Calculated properties

compound, space group, system, method, calculated E_gap [eV], expt.
lithium copper scandium sulfide LiCuSc₂S₄, I4̄2m, -, optB88-vdW, 1.69, -
Cs3RbTe2, P-4m2, +0.75% biaxial strain in the (001) plane, r2SCAN meta-GGA, 2.12, -
copper zinc arsenide CuZnAs, P6₃mc, "+2.4% biaxial strain in the (11-20) plane, other dimensions held", DFT (PBEsol), 0.00, -
barium erbium oxide Ba₂Er₂O₅, C2/m, -, r2SCANh, 4.17, -
TiTaNb2, Fm-3m, -, DFT-LDA, 0.00, -
S3 Te1 Zr2, P3m1, +0.5% biaxial strain in the (0001) plane, HSE06 hybrid DFT, 0.00, -
rubidium potassium magnesium hydride RbKMgH₄, I4mm, at 15 GPa, HSE06 hybrid DFT, 4.93, -
C1 Ti1 V1, P3̄m1, 4 + 4 superlattice, r2SCAN meta-GGA, 0.00, -
BiSeBr (bismuth selenide bromide), P2₁/m, +3.38% shear strain between [010] and [100], B3LYP, 2.30, unstrained BiSeBr (Pnma): optical gap 1.5 eV (light polarised E parallel to c)
La1 Lu1 Sb1 Te1, R3m, -, LDA (VWN), 0.00, -
gold indium antimonide Au₃InSb₂, I4/mmm, +3.6% shear strain between [100] and [001], HSE06 hybrid DFT, 0.00, -
magnesium zinc cadmium telluride MgZnCd₅Te₇, Cm, at 1 GPa, HSE06 hybrid DFT, 1.85, -
MnFe2Co3, P4/mmm, +2.4% biaxial strain in the (110) plane, HSE06 hybrid DFT, 0.00, -
HfZn₇ intermetallic, Fm3̄m, -, HSE06 hybrid DFT, 0.00, -
beryllium copper iodide BeCu₂I₄, I4̄2m, -, TM, 2.56, -
As1 Cd2 Ge2 P3, C2, -2% uniaxial strain along [100], DFT (PBEsol), 0.52, -
In3 Na1 P2 Te2, P4̄m2, -, HSE06 hybrid DFT, 1.18, -
Os1 S1 Sb1, P2₁/c, on the lattice of FeSbS, DD-r2SCANH, 1.88, "unstrained Os1 S1 Sb1 (P21/c): band gap 1.2 eV (thermal gap, from data above 700 K, resistivity vs temperature)"
Nb₅Pd intermetallic, Cmmm, -1% biaxial strain in the (010) plane, HSE06 hybrid DFT, 0.00, -
A15 V3Ir, Pm-3n, +1.5% uniaxial strain along [001], PBEsol+DMFT, 0.00, "unstrained V3Ir (A15, Pm-3n): band gap 0 eV (a metal, no gap)"
Cd3 Se1 Te5 Zn3, Cm, -, HSE06 hybrid DFT, 1.33, -
Mg2SbN, R-3m, -, HSE12+SOC, 0.00, -
hafnium tin platinum selenide HfSnPt₂Se₈, P2/m, +2.4% uniaxial strain along [100], DFT-LDA, 0.00, -
Ta₂W₂Mo intermetallic, C2/m, -, PBEsol+DMFT, 0.00, -